First-principles data

1. ordered Hf0.5Zr0.5O2 (#7), W_{Hf}–Mg_{Hf} pair, polar orthorhombic phase, Hf and Zr in alternate (001) planes, charge +1, spin 1/2, about C1 symmetry, nucleus: W with 7 O at 1.77 to 2.27 Å, part of the defect, 3.77 Å from the atom with the most spin: DFT-HSE06 (remark: transition-metal guests' couplings missed their lab check; the PAW potential made test molecules' isotropic parts too large; the isotropic part lacks core polarization; in a test radical the isotropic part was over 25% off the all-electron value) isotropic ¹⁸³W hyperfine coupling a -0.66 MHz